DFT results

According to HSE06, Si on Hf's site next to Si on Hf's site in monoclinic HfO2 (P21/c) (net spin 0 μB at charge 0 and 1 μB at charge -1) (remark: one charge is never the lowest (negative U); such values missed their lab check) has a lattice relaxation energy in charge state 0, starting from the relaxed structure of charge state -1 of 2.49 eV.

According to r2SCAN+rVV10, the reaction O-H* + Ta(NMe2)5 → O-Ta(NMe2)4* + HNMe2 (first ligand exchange) on hydroxylated hexagonal La2O3(0001) (10.0 OH nm⁻²) (1.20 nm² cell) (remark: this method missed its lab check on barriers) has a barrier height referenced to the adsorbed state of 0.26 eV, an E_TS − E(separated reactants) of -1.04 eV, a reverse reaction barrier relative to the adsorbed product state of 0.98 eV and an overall reaction barrier, maximum energy rise from any state to a subsequent state, including product desorption of 0.34 eV.

At the PBEsol ΔSCF on HSE06 geometries level, a Ge atom (bonded to 1 Si at 2.41 Å and 2 Ge at 2.46 to 2.52 Å; 2.1 Å from the defect's centre; 6.2 Å into the Si0.5Ge0.5 from the interface) at a Si vacancy (charge -1; spin moment 1 μB; 4.9 Å into the Si0.5Ge0.5 from the interface) in a stack of coherently strained Si0.5Ge0.5 on (001) silicon (remark: atoms' shifts narrowly missed their lab check; one small model of the interface; the mean of any spin-split line) shows a Ge 2p core-level shift relative to the mean binding energy inside defect-free Si0.5Ge0.5 of -0.67 eV.

At the transition-state theory with Eckart tunneling on ωB97M-V//ωB97X-D3(BJ) level, the gas-phase conversion of SnClF3 to SnF4 via protonolysis by HF with release of HCl (remark: this method missed its lab check on rates) shows a log10 of the reaction efficiency k/k_coll at 100 °C in the high-pressure limit of -11.0, a log10 of the reaction efficiency k/k_coll at 200 °C in the high-pressure limit of -9.5, a log10 of the reaction efficiency k/k_coll at 300 °C in the high-pressure limit of -8.6 and a log10 of the reaction efficiency k/k_coll at 400 °C in the high-pressure limit of -7.9.